Calculated properties

Q: What does hybrid DFT (HSE06) give for Ta on Hf's site next to interstitial H in HfO2 (Pca21) (charge -3, spin 1/2, about C1 symmetry, nucleus: Hf with 7 O at 2.06 to 2.19 Å, 3.48 Å from the atom with the most spin) (remark: hardly checked against measurements for such a metal; the electron may be partly the host's own; the isotropic part lacks core polarization)?
A: The hafnium-177 hyperfine interaction tensor eigenvalue closest to zero is 13.3 MHz, the intermediate-magnitude principal value of the ¹⁷⁷Hf hyperfine tensor is 14.2 MHz and the largest-magnitude principal value of the ¹⁷⁷Hf hyperfine tensor is 14.8 MHz.

Q: What does hybrid DFT (HSE06) give for the v_O-La_Hf associate in HfO4Zr (Pc) (polar orthorhombic phase, Hf and Zr in alternate (001) planes, charge +2, spin 1/2, on the O site with 2 Hf and 1 Zr at a mean 2.11 Å, about C1 symmetry, nucleus: Hf with 7 O at 2.09 to 2.20 Å, 2.14 Å from the atom with the most spin) (remark: the defect's images may have set the spin's place; the isotropic part lacks core polarization)?
A: The hafnium-177 hyperfine interaction tensor eigenvalue closest to zero is -16.7 MHz, the intermediate-magnitude principal value of the ¹⁷⁷Hf hyperfine tensor is -17.0 MHz and the largest-magnitude principal value of the ¹⁷⁷Hf hyperfine tensor is -18.7 MHz.